- Y₂OS₂ [#14]: r²SCAN shifted to the HSE06 gap refractive index at 589 nm in a direction 45° from the a axis 2.40, refractive index n along [010] at λ = 589 nm 2.47, refractive index (589 nm, 36° from c) 2.47
- RuSe2 [P21/m]: r²SCAN+rVV10 shifted to the HSE06 gap refractive index (589 nm, 7° from c) 3.20, refractive index n along [010] at λ = 589 nm 4.26, refractive index nearly perpendicular to (100) at a wavelength of 589 nm 4.30
- Sr₃Lu₂O₅Br₂ [#139]: r²SCAN shifted to the HSE06 gap ordinary-ray index of refraction at a wavelength of 589 nm 1.91, refractive index for 589 nm light polarised parallel to the c-axis 1.92
- hafnium titanate (HfTiO₄) [#88]: r²SCAN shifted to the HSE06 gap ordinary-ray index of refraction at a wavelength of 589 nm 2.31, refractive index for 589 nm light polarised parallel to the c-axis 2.14; vs observed: HfTiO4 (orthorhombic, Pbcn): refractive index = 2.08 (film, at 550 nm, as deposited, XPS Hf:Ti 0.48:0.52), refractive index = 2.2 (film, at 550 nm, annealed, XPS Hf:Ti 0.38:0.62)
- Pr₃AsS₅Cl₂ [#9]: r²SCAN shifted to the HSE06 gap refractive index (589 nm, 28° from c) 2.54, refractive index n along [010] at λ = 589 nm 2.55, refractive index at 589 nm in a direction 19° from the a axis 2.60
- Nd(NO₃)₃·6H₂O [#2]: r²SCAN+rVV10 shifted to the HSE06 gap index of refraction at 36° to the b-axis for a wavelength of 589 nm 1.54, refractive index (589 nm, 7° from c) 1.57, refractive index at 589 nm in a direction 54° from the a axis 1.66
- rubidium carbodiimide (Rb₂CN₂) [#12]: r²SCAN shifted to the HSE06 gap refractive index n along [010] at λ = 589 nm 1.58, refractive index at 589 nm in a direction 27° from the a axis 1.60, refractive index (589 nm, 45° from c) 2.01
- Mg₃PN [#11]: r²SCAN shifted to the HSE06 gap refractive index nearly perpendicular to (100) at a wavelength of 589 nm 2.54, refractive index n along [010] at λ = 589 nm 2.63, refractive index (589 nm, 5° from c) 2.65